Calculated properties

compound & symmetry & theory & result \\
\hline
monoclinic bismuth antimonate & Cm & DFT-r2SCAN & lowest optical phonon frequency at Γ (imaginary shown as negative) 103.6 cm-1; average ε$_{∞}$ 4.420; polarization-averaged long-wavelength refractive index 2.103 \\
Cu3AsS4 & Pmn21 & MACE-MPA-0 (machine-learned potential) & lowest optical phonon frequency at Γ (imaginary shown as negative) 57.40 cm-1 \\